Simulation summary

Crystal, Symmetry, Functional, Remark, Formation energy referenced to the Pnma phases of CuPSe and AgPSe [meV per atom]
AgCu3P4Se4, "Pm, No. 6", HSE06, doubtful: it includes the strain energy of another functional's geometry, 8.735